When the (111) face of AlAu₂Ti [#225] is calculated with r2SCAN meta-GGA, the work function φ is 4.63 eV. We ran r2SCAN meta-GGA on the (112̄0) face of Zn₃Zr₄ [#191] and found that its work function φ is 4.19 eV. We ran r2SCAN meta-GGA on the (0001) face of Sn₂Te₃ [#166] and found that its work function φ is 4.93 eV. We ran r2SCAN meta-GGA on the (111) face of Co₃NZn [#221] and found that its work function φ is 5.24 eV. When the (101̄) face of CoPZr₂ [#11] is calculated with r2SCAN meta-GGA, the work function φ is 3.16 eV. We ran r2SCAN meta-GGA on the (10-10) surface of CrAs [P63/mmc] and found that its work function φ is 5.29 eV. We ran r2SCAN meta-GGA on the (20-21) surface of SmPd2Al3 [P6/mmm] and found that its work function φ is 3.96 eV. When the (20-1) surface of Sc3NiSi3 [C2/m] (no spin) is calculated with r2SCAN+rVV10, the work function φ is 3.10 eV. When the (510) surface of Mg5Au4Ge [C2/m] is calculated with r2SCAN meta-GGA, the work function φ is 4.04 eV. We ran RPBE on the (111) face of CoFe₃ [#123] and found that its work function φ is 4.56 eV. When the (010) face of InLa₃Te₂ [#71] is calculated with r2SCAN meta-GGA, the work function φ is 3.26 eV. We ran r2SCAN meta-GGA on the (10-17) surface of Ti2V2C3 [R-3m] and found that its work function φ is 4.39 eV.